At the DFT (PBE) level, Ti12BCSi4 (P-62m) shows a near-Fermi-level density of states (DOS, window half-width ≈ 0.4 eV) of 0.618 states/eV per atom and an alloy formation enthalpy from the P-62m parent compounds Ti6BSi2 and Ti6CSi2 of -3.268 meV per atom. At the PW91 level, B27 TiSi shows a near-Fermi-level density of states (DOS, window half-width ≈ 0.4 eV) of 0.406 states/eV per atom. According to LDA+SOC, a substitutional P impurity at the Se site (P_Se) in PtSeTe (P3m1) (dopant: P, 11.1%) has a near-Fermi-level density of states (DOS, window half-width ≈ 0.4 eV) of 0.319 states/eV per atom. At the r2SCAN meta-GGA level, Mo3WN2 (Pmm2) shows a near-Fermi-level density of states (DOS, window half-width ≈ 0.4 eV) of 0.584 states/eV per atom. At the r2SCAN meta-GGA level, bcc Fe (Im-3m) shows a near-Fermi-level density of states (DOS, window half-width ≈ 0.4 eV) of 0.742 states/eV per atom, a spin polarization P close to the Fermi level of -63.21 %, a Voigt–Reuss–Hill shear modulus of 63.25 GPa, an E_Hill of 169.5 GPa, an elastic stiffness coefficient c11 of 222.0 GPa and an elastic stiffness coefficient c12 of 154.2 GPa. As measured, it has a shear modulus of 81.6 GPa (293 K, soft), a Young's modulus of 210 GPa (α, 293 K), a C11 of 230 GPa (α, single crystal, 298 K) and a C12 of 136 GPa (single crystal, 300 K). At the r2SCAN meta-GGA level, a neutral C interstitial in Pt3Cd (Pm-3m) (32-atom cell) shows a near-Fermi-level density of states (DOS, window half-width ≈ 0.4 eV) of 0.735 states/eV per atom. According to DFT (PBE), a substitutional Pt impurity at the Ni site (Pt_Ni) in NiCoSi4 (R-3m) (1 in every 4 substituted) has a near-Fermi-level density of states (DOS, window half-width ≈ 0.4 eV) of 0.204 states/eV per atom. According to DFT (PBEsol), Mo substituting for Ti in TiSb2 (I4/mcm) (1 in 8) has a near-Fermi-level density of states (DOS, window half-width ≈ 0.4 eV) of 0.531 states/eV per atom.